Simulation summary

compound, symmetry, method, remark, net magnetic moment μ [μ_B/atom]
VBO4, #82, HSE06, -, 0.0
Be2GeO4, R-3, HSE06, -, 0.0
SrP3, #12, r2SCAN, -, 0.0
Ca5LaNi9, #157, r2SCAN+rVV10, -, 0.0
YSc2TlN, #123, r2SCAN, -, 0.0
La2WO6, #15, r2SCAN, -, 0.0
Fe3Al4, #12, r2SCAN, the magnetic order is undecided, 0.0
MnTi2O5, C2/c, r2SCAN, -, 0.0
MgV2Si4O10F2, #12, r2SCAN, -, 0.0
RuSeS, #198, r2SCAN, -, 0.0
Ni13Ir8Si2B6, #225, r2SCAN, -, 0.2
Pd8Au7In3, Cmmm, r2SCAN+rVV10, -, 0.0
GaSeI, #88, r2SCAN, -, 0.0
Ba4Au2Sc2HfO8, I4/mmm, r2SCAN, -, 0.0
GaTaF6, #132, r2SCAN+rVV10, -, 0.0
Mg6Pd5HfBr36, #150, r2SCAN, -, 0.0
ZrIBr2, #5, r2SCAN+rVV10, -, 0.0
ZrSbPS2, #160, r2SCAN+rVV10, -, 0.0
ScNb3O6, #193, PBEsol, -, 0.0
Zn15PdHf16O48, P1, HSE06, -, 0.0
Lu3GeV7WO24, P1, HSE06, the magnetic order is undecided, 0.2
Ca2NiRu2, #166, PBEsol, -, 0.0
NaAuIn3Pb, #63, r2SCAN, -, 0.0
MoHgB, #74, r2SCAN, -, 0.0